DFT results

vdW-DF-cx gives a (110) slab of MoRh2Al (space group P4/mmm, no. 123) (9.9-Å-thick slab) a calculated bandgap energy of 0.00 eV. HISS+SOC predicts that the (001) surface of Ca2LaSbO6 (space group P21/c) (8.2 Å film) (remark: doubtful: the cells may differ in a second way, such as a distortion that only some of them made, so their differences needn't come from the stated change) has a calculated bandgap energy of 5.25 eV.